First-principles data

| formula | symmetry | case | theory | result |
|---|---|---|---|---|
| manganese disilicide | I4/mmm | - | r²SCAN | near-Fermi-level density of states (DOS, window half-width ≈ 0.4 eV) 0.211 states/eV per atom; spin polarisation of the electronic states near the Fermi level 78.21 %; largest local spin magnetic moment μ_spin 1.156 μ_B; orbital moment of the most magnetic element -0.002 μ_B |
| indium monobismuthide(010) surface | Pmmn | 11.3 Å thick layer | vdW-DF-cx | vacuum work function 4.16 eV |
| Ga2SiTe | I-42d | - | MS-PBEl | atomic volume 26.1 A^3/atom |
| ordered Ta0.75Nb0.25N(100) surface | Imm2 | 7.3 Å thick layer | GGA-PBEsol | vacuum work function 4.42 eV |
| MgCdSTe | R3m | (11-20) surface, 4.3 Å film | HSE | computed direct band gap 3.424 eV |
| ordered LiCl0.75Br0.25 | Pm-3m | neutral vacancy on the Li sublattice (V_Li) (next to 6 Cl), supercell size: 32 atoms, reference: pure elements | PBEsol+D3 | formation enthalpy 5.08 eV |
| PdCuSn2 | P-3m1 | neutral Sn-on-Pd antisite, 36-atom cell, from the pure elements | MACE-MPA-0 (machine-learned potential) | formation enthalpy 1.64 eV |
| HfSn3S4Se4 | Cm | freestanding sheet, number of layers: 2 | HSE06+D3 | cleavage energy 0.22 J/m2 |